Simulation summary

## VPdAu2 (space group P2_1/m)
r2SCAN results
K0: 152 GPa

## AgZnCoF6 (space group Cc)
r²SCAN+U results
K0: 55 GPa

## Ca4InGe4 (space group C2/c)
r2SCAN results
K0: 51 GPa

## BaSrCu2As2 (space group P-3m1)
r2SCAN results
K0: 61 GPa

## C5H7N5O6 (space group P-1)
r²SCAN+rVV10 results
K0: 27 GPa

## Mg3NiAl3Ge2 (space group P-62m)
r2SCAN results
K0: 83 GPa

## Y3ScAl8 (space group R3m)
r2SCAN results
K0: 87 GPa

## Ta6Mo (space group R-3m)
r2SCAN results
K0: 211 GPa

## B2AsP (space group I-42d)
r2SCAN results
K0: 155 GPa

## V6FeIr (space group Pm-3)
r2SCAN results
K0: 219 GPa

## Ca5MoN5 (space group Pbcm)
r2SCAN results
K0: 91 GPa

## C12H26Br2CaN6O8 (space group P-1)
r²SCAN+rVV10 results
K0: 18 GPa